Computed values

With r²SCAN, we obtain for Ba3Mn2O5 in Immm a density of states within about 0.2 eV of the Fermi level of 0.136 states/eV per atom, a spin polarisation near the Fermi level of 12.00 % and a largest spin moment on one atom of 3.502 μB.
With MS-PBEl, we obtain for Y$_{2}$Au$_{3}$Si in Pmm2 a density of states within about 0.2 eV of the Fermi level of 0.416 states/eV per atom.